Computed values

Task: estimate the r²SCAN+rVV10 result for rhombohedral Bi1 F6 Na1 (space group R-3, rhombohedral).
Answer: volumetric mass density 4.88 g/cm3, energy above the lowest-energy combination of other phases -69 meV/atom and E_coh 3.49 eV/atom

Q: What does r²SCAN+rVV10 give for AgGdTe2 (space group P3m1)?
A: The E_f is -1.03 eV/atom.

Task: estimate the r²SCAN result for monoclinic As4 Os3 Sb2 (space group P21/c, monoclinic).
Answer: E_f -0.16 eV/atom

Q: What does r²SCAN give for GdIrB2 (space group Pnma)?
A: The volumetric mass density is 12.09 g/cm3, the energy above the lowest-energy combination of other phases is 1 meV/atom, the E_coh is 6.63 eV/atom and the electronic density of states at the Fermi level N(EF) is 0.12 per eV per atom.

Task: estimate the r²SCAN result for tetragonal Mg2 Mn2 Sn3 Sr2 (space group I4mm, tetragonal).
Answer: volumetric mass density 4.65 g/cm3, energy above the lowest-energy combination of other phases 38 meV/atom, E_coh 3.02 eV/atom and electronic density of states at the Fermi level N(EF) 0.02 per eV per atom

Task: estimate the r²SCAN+rVV10 result for cubic Cl3 Pd1 Rb1 (space group Pm-3m, cubic).
Answer: cell volume per atom 24.0 Å^3/atom

Q: What does HSE06 give for cubic Cl6 Cs2 Li1 Tl1 (space group Fm-3m, cubic)?
A: The theoretical energy band gap is 2.88 eV.

Task: estimate the r²SCAN+U result for rhombohedral Fe3 O6 V1 (space group R3, rhombohedral).
Answer: cell volume per atom 10.2 Å^3/atom

Task: estimate the PBE result for CaMoF5 (space group C2/c).
Answer: volumetric mass density 3.37 g/cm3, energy above the lowest-energy combination of other phases 65 meV/atom and E_coh 4.94 eV/atom

Task: estimate the r²SCAN+rVV10 result for ArNiF4 (space group P21/c).
Answer: maximum magnetic moment on an individual atom 0.60 μB, magnetization 0.12 T, absolute DOS spin polarization at EF 25 % and energy of the lowest non-ferromagnetic order relative to the ferromagnetic state 0.0 meV per magnetic atom

Q: What does DD-r²SCANH with spin-orbit coupling give for rhombohedral Be4 I6 O1 (space group R3, rhombohedral)?
A: The theoretical energy band gap is 5.50 eV.

Q: What does r²SCAN give for tetragonal Co1 Fe2 N4 Si1 (space group I-42m, tetragonal)?
A: The theoretical energy band gap is 0.71 eV.